We ran DFT (r2SCAN) on cleavage along the (110) plane of beryllium telluride BeTe (F-43m, no. 216) (remark: this method missed its lab check; leaves out plastic flow and lattice trapping) and found that its Griffith fracture toughness K_Ic (min. over crack front orientations) is 0.302 MPa m^0.5 and its ideally brittle (Griffith) mode I toughness, maximised over crack front orientation is 0.321 MPa m^0.5.